BeMg2O3 [Imm2, no. 44]
functional: LDA
mean electronic relative permittivity: 3.075
long-wavelength refractive index (mean over directions): 1.754

Ca2AsF [Pmmn, no. 59]
functional: r2SCAN
mean electronic relative permittivity: 5.837
long-wavelength refractive index (mean over directions): 2.416

Ba3CdSn2O8 [Pm]
functional: r2SCAN+D3(BJ)
mean electronic relative permittivity: 4.052
long-wavelength refractive index (mean over directions): 2.013

YTeF [Cmcm, no. 63]
functional: PBEsol
mean electronic relative permittivity: 6.673
long-wavelength refractive index (mean over directions): 2.583

ordered Mg0.75Zn0.25SiAs2 [P1, no. 1]
functional: PBEsol
remark: doubtful
mean electronic relative permittivity: 10.82
long-wavelength refractive index (mean over directions): 3.289

HgAlGaSe2 [C2/m, no. 12]
functional: r2SCAN
mean electronic relative permittivity: 6.359
long-wavelength refractive index (mean over directions): 2.522

BaSrAuAs [F-43m]
functional: PBEsol
remark: doubtful
mean electronic relative permittivity: 23.10
mean lattice thermal conductivity at 300 K: 0.834 W/(m K)
mean lattice thermal conductivity at 300 K with a single isotope of each element: 0.834 W/(m K)
long-wavelength refractive index (mean over directions): 4.806

Ba2Se2S [P-1, no. 2]
functional: r2SCAN
mean electronic relative permittivity: 6.285
long-wavelength refractive index (mean over directions): 2.507

CsIS3 [R3m]
functional: r2SCAN
remark: doubtful
mean electronic relative permittivity: 5.494
long-wavelength refractive index (mean over directions): 2.344

Sr2LaYAg2Se6 [Cm, no. 8], lattice fixed to that of Sr2YLuAg2Se6
functional: PBEsol
remark: doubtful
mean electronic relative permittivity: 8.485
long-wavelength refractive index (mean over directions): 2.913

SiCN2 [Pmn21, no. 31], (001) plane strained biaxially by +1%
functional: PBEsol+D3(BJ)
mean electronic relative permittivity: 5.579
long-wavelength refractive index (mean over directions): 2.362

ordered Mg0.8Zn0.2O [I4/m, no. 87]
functional: EV93
mean electronic relative permittivity: 3.383
long-wavelength refractive index (mean over directions): 1.839
birefringence (extraordinary less ordinary index): 0.018

Cs2CaCl2I2 [I4/mmm, no. 139]
functional: r2SCAN+D4
mean electronic relative permittivity: 2.870
long-wavelength refractive index (mean over directions): 1.694
birefringence (extraordinary less ordinary index): 0.022

ordered Ga0.5Al0.5Sb [Pmm2, no. 25]
functional: PBEsol
remark: doubtful
mean electronic relative permittivity: 14.81
long-wavelength refractive index (mean over directions): 3.848

SnSi3GeO9 [C2]
functional: r2SCAN
mean electronic relative permittivity: 3.362
long-wavelength refractive index (mean over directions): 1.833

Ag2Cd2I5Cl [Cm]
functional: r2SCAN
mean electronic relative permittivity: 4.329
long-wavelength refractive index (mean over directions): 2.081